Calculations on Si on Ga's site with added H near the interface of SiO2 on the polar faces of GaN (distance from interface 1 3.3 Å, within GaN, (0001) Ga-face in contact with SiO2) with hybrid DFT (HSE06) (remark: one site in one model; not checked against measurements) yield a binding energy (positive if bound) relative to interstitial H 4.8 Å into the GaN (Fermi level at the VBM of GaN) of 0.32 eV, a binding energy (positive if bound) relative to interstitial H 4.8 Å into the GaN (Fermi level at mid-gap of GaN) of 0.32 eV and a binding energy (positive if bound) relative to interstitial H 4.8 Å into the GaN (Fermi level at the CBM of GaN) of 0.75 eV.